DFT results

Hf diffusion in bulk fcc Ir; GGA-PBEsol (remark: the same calculation in r2SCAN missed its lab check); vacancy-mediated migration barrier of substitutional Hf on Ir sites, as an Hf–vacancy pair: 2.78 eV